DFT results

DFT-PBEsol gives Co6Pd2SiGe3 (space group P3m1) a magnetic moment of 0.14 μB/atom.
r²SCAN+D3(BJ) gives monoclinic InNbS3 (indium niobium sulfide) (space group P2_1/m) (-1% biaxial strain parallel to (100)) a longest distance from Nb to its first shell of neighbours of 2.628 Å and a strain normal to the (100) plane of 0.628 %.
DFT-r2SCAN predicts that tetragonal LaFe4Al8 intermetallic (space group I4/mmm) (ferromagnetic) has a lattice constant a of 8.876 Å, a lattice constant c of 5.007 Å, a density of 4.868 g/cm³ and a mean distance to the nearest neighbour of 2.618 Å. In the lab, LaFe4Al8 (ThMn12 type, I4/mmm) shows a = 8.82 Å (X-ray diffraction).
DFT (LDA) predicts that Sc2Zn2O5 (space group P-3m1) has a theoretical smallest direct gap of 2.856 eV.
PET-OMat-S (machine-learned potential) gives monoclinic RuAsSe (space group P2_1) a volume of 18.1 Å³/atom.
DFT-PBEsol predicts that tetragonal Fr2CuCl5 (francium copper chloride) (space group P4/mmm) (-1.5% biaxial strain parallel to (001)) has a volume of 32.0 Å³/atom.
DFT (LDA) gives orthorhombic MgHg3Se2Te2 (space group Cmmm) a formation energy of -0.28 eV/atom.
DFT-HSE06 predicts that PtCo4Ni3 (space group P3m1) has a theoretical band gap of 0.00 eV.
SevenNet-l3i5 (machine-learned potential) predicts that cubic SrTiO3 (space group Pm-3m) (+2.4% biaxial strain in the (111) plane) has an energy relative to the unstrained cell of 14.07 meV/atom and a mean in-plane stress, positive in tension of 7.483 GPa.
rVV10 predicts that CeIrAl4Si2 (space group P4/mmm) has a magnetic moment of 0.06 μB/atom.
DFT-PBEsol predicts that hexagonal MoPt7 intermetallic (space group P-6m2) has a formation energy of -0.10 eV/atom.
DFT-HSE06 predicts that rhombohedral HgS (mercury sulfide) (space group R3m) has a theoretical band gap of 0.44 eV. Experimentally, HgS (P3121) has a band gap of 2.1 eV (red form).